DFT results

[DFT-HSE06] monoclinic Li7Lu8AuO16 (Pm, no. 6): computed band gap in the presence of spin-orbit coupling = 4.71 eV, theoretical density = 8.16 g cm⁻³, decomposition energy (negative if stable) = 51 meV per atom